Q: What does r2SCAN give for As2 C1 Ti4 (Pbam, #55)?
A: The shortest Ti–C bond length is 2.03 Å and the shortest Ti–As bond length is 2.55 Å.

Task: estimate the r2SCAN result for Ga3 Pd1 Sr1 (Cmcm, #63).
Answer: ω_p 4.04 eV, Fermi-surface rms average of v_F 6.78 ×10⁵ m/s, product of resistivity and mean free path 21.8 ×10⁻¹⁶ Ω m², lowest free-carrier plasma energy 3.63 eV, maximum Drude plasma frequency 4.39 eV and product of resistivity and electron mean free path along the most favourable axis 19.4 ×10⁻¹⁶ Ω m²

Task: estimate the r2SCAN result for Ca1 In1 Ir1 O6 (P-31c, #163).
Answer: magnetization M 0.22 μB/atom

Task: estimate the r2SCAN result for Ca2Co5B4 (Fmmm) (remark: metallic, and in good metals electrons carry most of the heat).
Answer: Pugh's ratio B/G 1.66, P-wave velocity V_P 7.35 km s⁻¹, v_t 4.25 km s⁻¹, Debye sound velocity v_D 4.72 km s⁻¹, Debye temperature (Θ_D) 628 K and minimal lattice thermal conductivity (k_min) 1.8 W/mK

Q: What does r²SCAN+rVV10 give for KLiPuBr6 (P-31c)?
A: The volume magnetization μ_0M is 0.16 T.

Q: What does r2SCAN give for Cd1 Cs3 F9 Hg2 (P-3m1, #164)?
A: The formation enthalpy is -2.38 eV/atom.

Task: estimate the r²SCAN+rVV10 result for As2 P1 Te3 Y6 (C2/m, #12).
Answer: mean atomic volume 26.4 Å^3/atom

Q: What does r2SCAN give for As1 C1 Ge1 Sc4 (I4mm, #107)?
A: The B_0 is 98 GPa.

Task: estimate the r²SCAN shifted to the HSE06 gap result for K4(O2)F6 (P-1).
Answer: refractive index for 589 nm light polarised at an angle of 57° to the a-axis 1.25, n (λ = 589 nm, E at 27° to c) 2.26 and refractive index for 589 nm light polarised at an angle of 39° to the a-axis 2.68

Task: estimate the r2SCAN result for Y5Rh2Zn (I4/mcm).
Answer: shear elastic modulus 20.3 GPa, Young's modulus 55.1 GPa, ν 0.35, D_calc 6.05 g/cm^3, bulk modulus under hydrostatic loading 62.4 GPa and universal anisotropy index A^U 0.51

Q: What does r2SCAN give for Ni3 Sc2 Si2 (Pbam, #55)?
A: The electric field gradient V_zz at Sc is 2.09 ×10²¹ V/m², the Sc quadrupolar asymmetry parameter η_Q is 0.83, the magnitude of the Sc quadrupole coupling constant is 11.1 MHz, the position of the highest-frequency peak in the scandium NQR spectrum is 2.21 MHz, the electric field gradient V_zz at Si is -2.02 ×10²¹ V/m² and the Si quadrupolar asymmetry parameter η_Q is 0.70.

Task: estimate the HSE06 result for Ca3 In1 N1 Sb2 (Immm, #71).
Answer: calculated band gap in the presence of spin-orbit coupling 0.00 eV

Q: What does r²SCAN+rVV10 give for Ag1 Ba1 Bi2 Zn1 (I-4m2, #119)?
A: The DOS(E_F) (with SOC) is 0.27 per eV per atom.

Q: What does r2SCAN give for Ga1 In1 Mg3 (P2₁/m, #11)?
A: The In 5s PDOS at E_F (states/eV/In atom) is 0.10, the In 5p PDOS at E_F (states/eV/In atom) is 0.36, the Ga 4s PDOS at E_F (states/eV/Ga atom) is 0.096 and the Ga 4p PDOS at E_F (states/eV/Ga atom) is 0.41.

Q: What does r2SCAN give for Cu1 Ge1 Rh2 (Fm-3m, #225)?
A: The elastic stiffness constant C11 is 304 GPa, the elastic stiffness constant C12 is 187 GPa and the elastic stiffness constant C44 is 94.5 GPa.

Task: estimate the r2SCAN result for Co2 Cu1 La4 (Cmcm, #63).
Answer: La 5d PDOS per atom integrated over occupied states 2.3, occupied La 5d band center relative to the Fermi level -1.74 eV, La 4f PDOS per atom integrated over occupied states 0.2, occupied La 4f band center relative to the Fermi level -1.33 eV, Co 3d PDOS per atom integrated over occupied states 8.0 and occupied Co 3d band center relative to the Fermi level -1.54 eV

Q: What does r2SCAN give for MgPd5Zn2 (I4/mmm)?
A: The shear elastic modulus is 54.3 GPa, the Young's modulus is 145 GPa, the ν is 0.34, the D_calc is 9.78 g/cm^3, the bulk modulus under hydrostatic loading is 149 GPa and the universal anisotropy index A^U is 1.7.

Task: estimate the r2SCAN result for Eu1 Np1 P2 (R-3m, #166).
Answer: P 3p PDOS per atom integrated over occupied states 3.7 and occupied P 3p band center relative to the Fermi level -1.86 eV

Task: estimate the r²SCAN+rVV10 result for Br1 H1 I1 Sm1 (R3m, #160).
Answer: energy spacing of the two uppermost valence bands 0.11 eV

Q: What does r2SCAN give for Rh2 Sr4 Zn3 (C2/m, #12)?
A: The real dielectric function ε_1(633 nm) is -2.9 and the imaginary part of the dielectric function at 633 nm is 9.7.

Task: estimate the r²SCAN+rVV10 shifted to the HSE06 gap result for C₇H₁₀O₅ (P1, #1).
Answer: n(0) 1.58, clamped-ion dielectric permittivity ε(∞) 2.49, real refractive index (589 nm) 1.59, optical birefringence (λ → ∞) 0.070, birefringence (λ = 589 nm) 0.074 and V_d 73

Task: estimate the r2SCAN result for Am1 O12 Re3 (P6₃/m, #176).
Answer: Am spin moment magnitude (with SOC) 5.28 Bohr magnetons

Q: What does r2SCAN give for Bi1 C2 La2 (C2/c, #15)?
A: The DOS(E_F) (with SOC) is 0.51 per eV per atom.

Task: estimate the r2SCAN result for Mg2InSi (P21/m).
Answer: average QTAIM atomic volume of Mg 7.3 Å3, average QTAIM atomic volume of In 32.3 Å3 and average QTAIM atomic volume of Si 37.3 Å3